TaNi5Al4 (space group P4/mmm) was studied in r2SCAN meta-GGA, where its calculated E_g equals 0.00 eV.
Within PET-OMAD-S (machine-learned potential), YAu2 (space group I4/mmm) is found to have a G_VRH of 43.89 GPa, a Hill-averaged Young's modulus of 115.9 GPa, a c11 of 134.0 GPa, a c12 of 92.24 GPa, a c13 of 78.00 GPa and a c33 of 213.8 GPa.